Calculations on SrZnAl3 (space group I4mm) with isotropic Eliashberg theory in r2SCAN yield a superconducting temperature by isotropic Eliashberg theory in r2SCAN of 0.0 K.